1. magnesium gallium selenide (R-3m): the study of doping limits (r²SCAN+rVV10, against HSE06's band edges) n-type doping limit below the conduction band minimum 0.031 eV, p-type Fermi level limit above Ev 0.24 eV
2. Ge3TeSe2 (C2/m): the study of doping limits (r²SCAN+rVV10, against HSE06's band edges) n-type doping limit below the conduction band minimum 0.32 eV
3. orthorhombic calcium titanium oxide: the study of doping limits (r²SCAN, against HSE06's band edges) n-type doping limit below the conduction band minimum -1.00 eV, p-type Fermi level limit above Ev 1.29 eV
4. 2-MnP4 (P-1): the study of doping limits (r²SCAN, against HSE06's band edges) n-type doping limit below the conduction band minimum -0.48 eV, p-type Fermi level limit above Ev -0.88 eV